Calculated properties

C2 Cr2 Nb1 [R-3m, #166], [1-100] axis strained uniaxially by +1.5% by PBEsol → volume 10.4 Å³/atom
CeOsSi3 [I4mm] by revTPSS → energy of formation -0.70 eV/atom
N3 Sc2 Zr1 [Immm, #71], [010] axis strained uniaxially by -1% by HSE06 → volume 11.4 Å³/atom
O6 Sr1 W2 [C2/m, #12] by PBEsol → lowest optical phonon at the zone centre (negative if imaginary) 110.8 cm⁻¹
Ag1 Au2 Ca1 Zn2 [P-3m1, #164] by HSE06 → density of states within about 0.2 eV of the Fermi level 0.301 states/eV per atom, shear modulus (Hill average) 27.19 GPa, Young's modulus (Hill average) 71.64 GPa, elastic constant C11 134.2 GPa, elastic constant C12 70.11 GPa, elastic constant C13 43.54 GPa
Cl2 O2 Pb2 Zn1 [C2/m, #12] by rVV10 → hole mass (harmonic mean over directions) 1.110 m_e, shear modulus (Hill average) 19.10 GPa, Young's modulus (Hill average) 50.44 GPa, Poisson's ratio (Hill average) 0.320
Pd1 Rh1 Y2 [P4/mmm, #123] by PBEsol+DMFT → largest lasting moment of a d shell in the paramagnet 0.066 μB, largest instantaneous moment of a d shell 1.194 μB, mass enhancement of the quasiparticles 1.054
Au2 In1 Zn3 [P-4m2, #115] by HSE06 → volume 20.0 Å³/atom